{"formula": "amorphous phase of In-Ga-Zn-O with 1:4:1 cation stoichiometry", "case": "O atom (bonded to 2 Ga and 2 Zn at 1.89 to 2.33 Å), quenched sample no. 2, free of defects", "xc": "LAK on r²SCAN geometries", "remark": "such values missed their lab check; a learned potential made the glass", "oxygen-17 quadrupolar coupling C_Q [MHz]": -3.48}
{"formula": "bare InP(001)(2×4) mixed-dimer surface", "case": "reaction InCH3(g) → InCH3* (adsorption of a growth species), surface supercell of 2.77 nm²", "xc": "RPBE//r²SCAN+rVV10", "remark": "not checked against measurements; includes a rearrangement of the surface", "E_ad (< 0 for a bound adsorbate) [eV]": -0.85}
{"formula": "[Ge(OH)(H2O)3]⁺ in aqueous solution", "case": "seesaw geometry, singlet state", "xc": "ωB97M-V/SMD//B3LYP-D4 with no outer waters", "E(HOMO) [eV]": -9.750, "lowest unoccupied MO energy (orbital may be spatially diffuse) [eV]": 0.755, "implicit-solvent free energy of solvation [kJ/mol]": -323.6, "μ about the COM [D]": 8.30}
{"formula": "monolayer NbOBr2 in the NbOI2 structure", "case": "at +1% biaxial strain, uniform polarization reversal at fixed lattice, s is the path length over all atoms", "xc": "r²SCAN+rVV10", "remark": "not checked against measurements", "polar displacement of the metals along the metal-oxygen chain axis at s = 0.06 Å [Å]": 0.14, "polar displacement of the metals along the metal-oxygen chain axis at s = 0.11 Å [Å]": 0.11, "polar displacement of the metals along the metal-oxygen chain axis at s = 0.17 Å [Å]": 0.07, "polar displacement of the metals along the metal-oxygen chain axis at s = 0.25 Å [Å]": 0.01, "polar displacement of the metals along the metal-oxygen chain axis at s = 0.32 Å [Å]": 0.00}
{"formula": "Al(C2H5)3F(ads) on Al3Ta(110) with Al termination", "xc": "RPBE//rev-vdW-DF2", "remark": "the same calculation in rev-vdW-DF2 missed its lab check", "formation energy (reference phases: Al(s), CH4(g), HF(g), H2(g)) [eV]": 3.02}
{"formula": "CH3C(O)NCH2 adsorbed on Ru(10-15)", "xc": "optB88-vdW//rev-vdW-DF2", "remark": "the same calculation in rev-vdW-DF2 missed its lab check", "adsorption energy ΔE_ads (exothermic negative) [eV]": -3.20, "formation energy relative to CH4(g), NH3(g), H2O(g) and H2(g) [eV]": 1.62}
{"formula": "adsorbate-free Mo(110)", "case": "N atom (in C4H12N2Sn; bonded to 2 C and Sn, and to Mo of the surface) of reacted Sn(NMe2)4 (split into C4H12N2Sn (on Mo) and 2 × C2H6N (on Mo)), surface coverage 0.89 nm⁻²", "xc": "r²SCAN ΔSCF on r²SCAN+rVV10 geometries", "remark": "not checked against measurements; other products may be lower", "ΔBE(N 1s) relative to N bound to 2 C and Sn in TDMASn vapor after adding the pre-adsorption work function φ [eV]": -0.31, "nitrogen 1s binding-energy shift due to initial-state effects, relative to N bonded to 2 C and Sn in an isolated TDMASn molecule, aligned to vacuum by adding the adsorbate-free slab's work function [eV]": 2.06, "final-state (screening) part of the N 1s shift (relative to N bonded to 2 C and Sn in gaseous Sn(NMe2)4, after adding the adsorbate-free surface's work function) [eV]": -2.37}
{"formula": "gaseous BCl(NH2)2", "xc": "PBE0-D3(BJ)", "molecular dipole [D]": 2.80, "HOMO eigenvalue [eV]": -7.41, "calculated E_LUMO − E_HOMO [eV]": 7.02, "ZPE [kJ/mol]": 155.7, "standard molar entropy S°_m(298 K) [J/(mol K)]": 296, "ω of the strongest IR band (harmonic) [cm^-1]": 1629}
{"formula": "elementary step SiHI2* + * → SiI2* + H* on TaSi2(10-12) with Si termination", "xc": "RPBE//rev-vdW-DF2", "remark": "not checked against measurements", "surface reaction energy ΔE, each adsorbate in its own cell [eV]": -0.12}
{"formula": "Ir adatom on fcc Ir(311)", "case": "ideal bulk termination", "xc": "RPBE", "remark": "not checked against measurements", "energy of formation, E_f, measured from the bulk [eV]": 0.47}
{"formula": "amorphous In-Ga-Zn oxide (In:Ga:Zn = 4:1:1)", "case": "O atom (neighbours In at 2.16 Å (which has 6 O), In at 2.17 Å (6 O), In at 2.25 Å (5 O), In at 2.45 Å (6 O)), defect-free, quenched sample 3, 1 eV broadening, energy scale calibrated to ZnO's measured peak", "xc": "r²SCAN with a full core hole", "remark": "not checked against measurements; a learned potential made the glass", "O K-edge σ_abs at peak 1 of 3 [Mb]": 1.26, "maximum cross-section σ_max of O K-edge absorption peak 2 of 3 [Mb]": 0.81, "O K-edge absorption cross section at the 3rd of 3 peaks [Mb]": 0.37}
{"formula": "ScBr2(ads) on Al3Sc(111) with Al/Sc termination", "xc": "rev-vdW-DF2", "net Bader charge of the adsorbate [e]": -0.01, "ΔΦ (after minus before adsorption) at one adsorbate per 1.16 nm² [eV]": -0.03, "top harmonic vibrational frequency of the adsorbed species [cm^-1]": 256}
{"formula": "ZnInGaO4", "sg": "R3m", "case": "Y on Ga's site, ordered model, neutral, 1e20 defects/cm³", "xc": "HSE06 (partly with r²SCAN force constants) + T-matrix and Boltzmann transport", "remark": "the same calculation in r2SCAN missed its lab check; the real, disordered material conducts heat much less well", "mean defect-induced phonon scattering rate at 0.5 THz [ns⁻¹]": 0.0039, "mean defect-induced phonon scattering rate at 1 THz [ns⁻¹]": 0.071, "mean defect-induced phonon scattering rate at 1.5 THz [ns⁻¹]": 0.48, "mean defect-induced phonon scattering rate at 2 THz [ns⁻¹]": 3.1, "mean defect-induced phonon scattering rate at 3 THz [ns⁻¹]": 38, "mean defect-induced phonon scattering rate at 4 THz [ns⁻¹]": 41}
{"formula": "CH3NCH2(ads) on CoSi(100) with Co/Si termination", "xc": "r²SCAN+rVV10//rev-vdW-DF2", "remark": "the same calculation in rev-vdW-DF2 missed its lab check on binding energies; the slab's lower magnetic state isn't used", "adsorption Gibbs free energy ΔG_ads(T, p) at T = 200 °C and p = 10 Pa, harmonic approximation [eV]": -0.72, "adsorption Gibbs free energy ΔG_ads(T, p) at T = 300 °C and p = 10 Pa, harmonic approximation [eV]": -0.44, "adsorption Gibbs free energy ΔG_ads(T, p) at T = 400 °C and p = 10 Pa, harmonic approximation [eV]": -0.16}
{"formula": "surface reaction BH3_ads → BH2_ads + H_ads on single-crystal Cu(111)", "xc": "r²SCAN+rVV10//rev-vdW-DF2", "remark": "not checked against measurements", "surface reaction energy ΔE, each adsorbate in its own cell [eV]": 0.44}
{"formula": "BCl3/α-cristobalite SiO2(101), single-silanol density 4.9 nm⁻²", "case": "undissociated, 0.61 molecules/nm²", "xc": "r²SCAN+rVV10", "net Bader charge of the adsorbate [e]": 0.00, "adsorption-induced vacuum level shift [eV]": 0.55}